Calculated properties

Crystal; Symmetry; System; Theory; Result
Ti2C; I41/amd; K substituting for Ti, 1 in 16; PBEsol; "unit-cell edge length a 6.115 Å; unit-cell parameter c 8.656 Å; average nearest-neighbor distance at the 3-coordinate dopant site 2.613 Å; volumetric strain based on volume per atom 3.615 %"
Pt1 S4 Se2 Ta2; C2/m; -; r²SCAN+D3(BJ); "unit-cell edge length a 12.18 Å; lattice constant b 3.305 Å; unit-cell parameter c 9.962 Å; density ρ 7.698 g cm⁻³; mean nearest-neighbour (NN) spacing 2.423 Å; angle between the a and c axes of the conventional cell 114.9 °"